Calculated properties

Hg2ZnS2Se (I-4m2, #119) by GGA-PBEsol -> density 6.971 g/cm³, mean distance to the nearest neighbour 2.465 Å, lattice constant a 4.057 Å, lattice constant c 17.64 Å, mean distance from the Hg site to its 4 nearest neighbours 2.587 Å
InCrO3 (R3c, #161), -1% biaxial strain in the (10-10) plane by MACE-MPA-0 (machine-learned potential) -> volume 11.4 Å³ per atom
thortveitite-type indium pyrosilicate, -1.2% uniaxial strain along [100] by GGA-PBEsol -> longest distance from Si to its first shell of neighbours 1.647 Å, mean transverse strain 0.417 %
Sn3P4 (P63/m) by PET-MAD-S 1.6 (machine-learned potential) -> elastic constant C44 16.10 GPa
Fe2Pt3Ni3 (Pmm2, #25) by GGA-PBEsol -> volume 12.6 Å³ per atom
MgZnSc4O8 (F-43m, #216), -1.2% uniaxial strain along [001] by GLLB-SC -> mean electron effective mass 0.58 electron masses
MgCdZn2O4 (Amm2, #38), +2.4% biaxial strain in the (001) plane by PBEsol+D3(BJ) -> hole mass (harmonic mean over directions) 0.461 m_e
hexagonal barium cobaltate, -1% biaxial strain in the (0001) plane by PET-OMat-S (machine-learned potential) -> energy relative to the unstrained cell 1.660 meV/atom, mean in-plane stress, positive in tension -2.012 GPa
RbInSe (Cmcm) by MACE-MPA-0 (machine-learned potential) (remark: without LO-TO splitting) -> highest zone-center phonon frequency 119 cm⁻¹
Ti3Co5 (Im-3m, #229) by SevenNet-l3i5 (machine-learned potential) -> lowest optical phonon at the zone centre (negative if imaginary) -69.28 cm⁻¹
Ga3Se2S (Cm) by PET-OMat-S+D3(BJ) (machine-learned potential) -> lowest optical phonon at the zone centre (negative if imaginary) 56.08 cm⁻¹
B2 AlRu (Pm-3m) by PW91 -> density of states within about 0.2 eV of the Fermi level 0.790 states/eV per atom